- RuO2 in P42/mnm: PBE DOS within ~0.4 eV of E_F 0.634 states/eV per atom
- cubic NiRu3Al4 in Im-3m, Pt replacing Ni, 1 in 4: r2SCAN (remark: doubtful) DOS within ~0.4 eV of E_F 0.469 states/eV per atom
- B27 titanium monosilicide: r2SCAN DOS within ~0.4 eV of E_F 0.380 states/eV per atom
- tetragonal MgHf2N3I in P4/mmm: PBEsol (remark: doubtful) DOS within ~0.4 eV of E_F 0.211 states/eV per atom
- monoclinic WTi3C4 in C2/m: PBE DOS within ~0.4 eV of E_F 0.276 states/eV per atom
- trigonal ZnMnTe2 in P312: PBE (remark: not the ground state) DOS within ~0.4 eV of E_F 0.496 states/eV per atom, near-E_F spin polarization -3.24 %, largest local spin magnetic moment μ_spin 4.083 μB
- epsilon-ZrH2 in I4/mmm, neutral H interstitial, 24-atom cell: LDA DOS within ~0.4 eV of E_F 0.264 states/eV per atom
- Ti2CGe MAX phase, Al replacing Ge, 12.5% Al: PBE DOS within ~0.4 eV of E_F 0.408 states/eV per atom
- Ta3Al5 in P4/mmm, In substituting for Al (next to 8 Al and 4 Ta), 1 in 20: PBEsol DOS within ~0.4 eV of E_F 0.421 states/eV per atom
- trigonal Cu3Zr2Zn in P-3m1: r2SCAN DOS within ~0.4 eV of E_F 0.590 states/eV per atom
- tetragonal CoCuAl2 in P4/mmm: PBEsol DOS within ~0.4 eV of E_F 0.432 states/eV per atom, near-E_F spin polarization -0.57 %, largest local spin magnetic moment μ_spin 0.380 μB
- rhombohedral CoNiSi4 in R-3m, neutral vacancy on the Ni sublattice, 24-atom cell: PBE DOS within ~0.4 eV of E_F 0.281 states/eV per atom
- monoclinic W2MoSi6 in C2/m, Bi replacing Si (next to 2 Mo, 5 Si and 3 W), 1 in 30: r²SCAN+rVV10 DOS within ~0.4 eV of E_F 0.117 states/eV per atom
- rhombohedral Ti4CN3 in R-3m: PBE DOS within ~0.4 eV of E_F 0.377 states/eV per atom
- trigonal ordered Sn0.5Ge0.5 in P-3m1, P replacing Ge, 1 in 18: r2SCAN DOS within ~0.4 eV of E_F 0.223 states/eV per atom
- 1T'-molybdenum ditelluride, neutral H at an interstitial site, 24-atom cell: PBE+D3(BJ) DOS within ~0.4 eV of E_F 0.390 states/eV per atom
- trigonal ordered W0.5Mo0.5B2 in P-3m1, neutral vacancy on the B sublattice (site 4 of 4), 48-atom cell: PBEsol DOS within ~0.4 eV of E_F 0.287 states/eV per atom
- rhombohedral Ru2Pt in R32: r2SCAN DOS within ~0.4 eV of E_F 1.115 states/eV per atom
- Zr2Co2In in P4/mbm: SCAN DOS within ~0.4 eV of E_F 0.909 states/eV per atom
- orthorhombic W3GeSi5 in Imm2, Ga replacing Si (next to 5 Si and 5 W), 1 in 15: PBE DOS within ~0.4 eV of E_F 0.192 states/eV per atom
- Li6CdTl5 in P3m1: PBE DOS within ~0.4 eV of E_F 0.377 states/eV per atom
- hexagonal Ti2Ga in P63/mmc: LDA DOS within ~0.4 eV of E_F 1.029 states/eV per atom
- monoclinic ordered PtPd3Si0.5Ge3.5 in Cm: r2SCAN DOS within ~0.4 eV of E_F 0.269 states/eV per atom, energy relative to the composition-weighted average of PtPd3Si4 and PtPd3Ge4 in their Cmc21 forms 2.683 meV/atom
- trigonal NbWSSe3 in P3m1: MS2 (remark: doubtful) DOS within ~0.4 eV of E_F 0.407 states/eV per atom
- HfScW2Mo2 in Imm2: PBEsol DOS within ~0.4 eV of E_F 0.763 states/eV per atom
- hexagonal MoRu3 in P63/mmc, vanadium replacing Mo, 16.7% V: LDA DOS within ~0.4 eV of E_F 1.000 states/eV per atom
- trigonal ordered Sn0.125Si0.875 in P3m1, neutral vacancy on the Sn sublattice, 32-atom cell: r2SCAN DOS within ~0.4 eV of E_F 0.209 states/eV per atom
- Hf4AuAgAl6 in C2/m: PBEsol DOS within ~0.4 eV of E_F 0.651 states/eV per atom
- hafnium indium carbide MAX phase in P63/mmc, Sn replacing In, under +1.5% of biaxial strain in the (0001) plane (on the ordered crystal's own axes), 12.5% Sn: PBE DOS within ~0.4 eV of E_F 0.265 states/eV per atom
- A15 Ta3Sn, Nb replacing Ta, 1 in 24: WC (remark: doubtful) DOS within ~0.4 eV of E_F 0.931 states/eV per atom
- cubic ruthenium in Fm-3m: r2SCAN DOS within ~0.4 eV of E_F 1.034 states/eV per atom
- hexagonal NaPt3B in P6/mmm, neutral H at an interstitial site, 30-atom cell: PBEsol DOS within ~0.4 eV of E_F 0.277 states/eV per atom